First-principles data

Sn<sub>4</sub>TeS<sub>3</sub> [Pm], (1 0 0) facet | r²SCAN+rVV10 | surface energy: 0.3 J m-2